compound  symmetry  case  theory  remark  result
Pt6SiGe2  P-6, no. 174  -  PET-OMat-S (machine-learned potential)  -  bulk elastic modulus 179 GPa
strontium sulfide  -  (110)-cut slab, approx. thickness 8 Å, Sn instead of the outermost Sr  DFT-PBEsol  -  ionization potential (IP) 5.23 eV
GaPtY (10-10)  P-62m, no. 189  12.6-Å-thick slab  DFT-PBEsol  -  E_vac − EF 3.40 eV
InSc2YN4 (1 0 0)  I-4m2, no. 119  11.6-Å-thick slab  DFT-PBEsol  -  ionization potential (IP) 3.77 eV
HgCuNaI4  P222, no. 16  -  DFT-HSE06  -  computed electronic band gap 1.97 eV
GaIn2AlO6  R3, no. 146  -  DFT-r2SCAN  -  conduction-band effective mass 0.25 m₀
AlGa2P3  P3m1, no. 156  V_Al (q = 0) (site 1 of 2), 36-atom host supercell  DFT-PBEsol  doubtful  total magnetic moment per cell 0.121 μ_B; maximum local spin moment 0.021 μ_B
MgGeCS  Pmm2  -  rSCAN  -  conduction-band effective mass 0.38 m₀
antimony oxysulfide  C2/m, no. 12  2D form, 1-layer  optB88-vdW  -  computed electronic band gap 1.95 eV
InSc3Y2N6  C2/m, no. 12  -  DFT-PBEsol  -  mean atomic volume 12.5 Å³ per atom
AlGa3O6  R3, no. 146  -  DFT-PBEsol  -  mean atomic volume 9.4 Å³ per atom
MoW4 (0 1 0)  Fmmm, no. 69  9.0-Å-thick slab  revPBE  doubtful  mean density of states in a window of roughly ±0.2 eV centred on EF 0.815 states/eV per atom